[r2SCAN+D4] 1T-TiS₂: formation energy from the elements = -1.52 eV per atom; vs experimental value: formation enthalpy -407.1 kJ/mol, or -1.406 eV/atom (hexagonal, 298 K)
[r2SCAN+rVV10] ScAgSe₂ (space group P3̄m1, #164): formation energy from the elements = -1.28 eV per atom
[r2SCAN+rVV10] WSeBr (space group F4̄3m, #216): formation energy from the elements = -0.52 eV per atom
[DFT (PBE)] Ru₂La (space group P6₃/mmc, #194): formation energy from the elements = -0.11 eV per atom
[r2SCAN+rVV10] URaO₄ (space group R3̄m, #166): formation energy from the elements = -3.32 eV per atom
[r2SCAN meta-GGA] MgGeAs2 (space group I-42d): formation energy from the elements = -0.36 eV per atom
[DFT (PBE)] BeCo₃Si₂ (space group P3̄m1, #164): formation energy from the elements = -0.54 eV per atom
[r2SCAN+rVV10] Sc₄O₄SeS (space group P6₃/mmc, #194): formation energy from the elements = -3.33 eV per atom
[r2SCAN meta-GGA] IrNa₃Cl₆ (space group P3̄1c, #163): formation energy from the elements = -1.54 eV per atom
[r2SCAN meta-GGA] Cu₂LaP₂ (space group P4/nmm, #129): formation energy from the elements = -0.81 eV per atom
[r2SCAN+rVV10] TaRhF₈ (space group P1̄, #2): formation energy from the elements = -2.80 eV per atom
[r2SCAN meta-GGA] CsCu4TeSe2 (space group P4/mmm): formation energy from the elements = -0.44 eV per atom
[r2SCAN meta-GGA] SrNi12B6 (space group R-3m): formation energy from the elements = -0.35 eV per atom
[r2SCAN+rVV10] AgTl₂I₃ (space group R3̄, #148): formation energy from the elements = -0.59 eV per atom
[r2SCAN meta-GGA] Si₃O₅Br₂ (space group I4̄, #82): formation energy from the elements = -2.45 eV per atom
[r2SCAN meta-GGA] Co₂HfSc (space group Fm3̄m, #225): formation energy from the elements = -0.38 eV per atom
[r2SCAN meta-GGA] Zr₄Te₃ (space group C2/m, #12): formation energy from the elements = -0.90 eV per atom
[r2SCAN meta-GGA] Zr₆K₄SbTe₁₁ (space group Pm, #6): formation energy from the elements = -1.13 eV per atom
[r2SCAN meta-GGA] ThMgAc₂O₆ (space group P4/mmm, #123): formation energy from the elements = -3.53 eV per atom
[r2SCAN+rVV10] InOBr (space group Pmmn, #59): formation energy from the elements = -1.51 eV per atom
[r2SCAN meta-GGA] IrTaO4 (space group I41md): formation energy from the elements = -2.06 eV per atom
[r2SCAN+rVV10] LiOH (space group P4/nmm, #129): formation energy from the elements = -1.66 eV per atom; vs experimental value: formation enthalpy -484.93 kJ/mol (298.15 K)
[r2SCAN meta-GGA] TaThN₃ (space group R3c, #161): formation energy from the elements = -1.70 eV per atom
[r2SCAN meta-GGA] MgZn5N4 (space group Pmmn): formation energy from the elements = -0.15 eV per atom
[r2SCAN meta-GGA] InPt₂Sc₂ (space group P4/mbm, #127): formation energy from the elements = -1.14 eV per atom
[r2SCAN meta-GGA] GeO (space group P21/c): formation energy from the elements = -1.23 eV per atom; vs experimental value: GeO (phase not stated): formation enthalpy -255.4 kJ/mol, or -1.324 eV/atom (298 K)
[r2SCAN meta-GGA] La₃Na₃K₂O₇ (space group R3m, #160): formation energy from the elements = -2.52 eV per atom
[r2SCAN+rVV10] Sr₃Br₅Cl (space group P4/nmm, #129): formation energy from the elements = -2.48 eV per atom
[r2SCAN+rVV10] Ti4CH3 (space group R-3m): formation energy from the elements = -0.58 eV per atom
[r2SCAN meta-GGA] AuPt₄IrHf₂ (space group P6̄2m, #189): formation energy from the elements = -0.94 eV per atom
[r2SCAN meta-GGA] Pd₄CdNd₈Ba₃O₂₀ (space group I4, #79): formation energy from the elements = -2.72 eV per atom
[r2SCAN meta-GGA] InNi₅Ca₃ (space group Imma, #74): formation energy from the elements = -0.17 eV per atom